DFT results

* amorphous Al2O3 bearing 7.2 OH groups per square nanometer, intact adsorbed HCOOH, θ = 0.90 nm⁻²: r²SCAN on r²SCAN+rVV10 geometries (remark: one small patch, and a learned potential made the glass; the surface is metastable, as it has a lower form; at best metastable, as a reacted form is lower) adsorbate-induced vacuum level shift relative to the adsorbate-free surface -0.38 eV
* amorphous HfO2 bearing 6.7 OH groups per square nanometer, intact adsorbed SiHMe3, θ = 0.84 nm⁻²: r²SCAN on r²SCAN+rVV10 geometries (remark: one small patch, and a learned potential made the glass) adsorbate-induced vacuum level shift relative to the adsorbate-free surface -0.30 eV
* α-cristobalite SiO2(101) with 4.9 single silanols per nm², adsorbed product of the step O-HfCl3* + H2O → O-HfCl2(OH)* + HCl (earlier: HfCl4 binds at O-H and loses Cl as HCl), coverage 0.61 per nm²: r²SCAN on r²SCAN+rVV10 geometries (remark: the product may have lower forms) adsorbate-induced vacuum level shift relative to the adsorbate-free surface 0.12 eV
* β-Si3N4(0001) (6.0 NH2/nm², 6.0 NH/nm²), adsorbed product of the step N-MoCl4* + N2H4 → N-MoCl3(NHNH2)* + HCl (earlier: MoCl5 binds at N-H and loses Cl as HCl), θ = 0.67 nm⁻²: r²SCAN on r²SCAN+rVV10 geometries (remark: the product may have lower forms) adsorbate-induced vacuum level shift relative to the adsorbate-free surface 1.46 eV